crystal  system  functional  remark  result
bare (0001)-oriented ruthenium surface  C atom (in C3H9Si; bonded to 3 H and Si; one of 3 alike) of the adsorbed product of the step SiMe3(NMe2) → SiMe3* + NMe2*, adsorbed at a surface density of 0.99 × 10¹⁴ per cm²  r2SCAN on r2SCAN+rVV10 geometries  the product may have lower forms  atoms-in-molecules (AIM) charge on C in the ground state -0.72 e; Bader atomic charge q(C) in the core-hole final state, hole charge counted -1.39 e; ΔN_Bader of the adsorbate (core-hole state minus ground state, overestimates charge transfer) 0.58
bare Si(100) in the p(2×2) buckled-dimer reconstruction  C atom (in C2F3O2; bonded to 3 F and C) of reacted CF3COOH (split into C2F3O2 (on Si) and H (on Si)), adsorbed at a surface density of 0.85 × 10¹⁴ per cm²  r2SCAN on r2SCAN+rVV10 geometries  other products may be lower; less sure, as electrons probably drifted into a level that the hole pulls down  Bader atomic charge q(C) in the core-hole final state, hole charge counted 0.88 e; ΔN_Bader of the adsorbate (core-hole state minus ground state, overestimates charge transfer) 0.30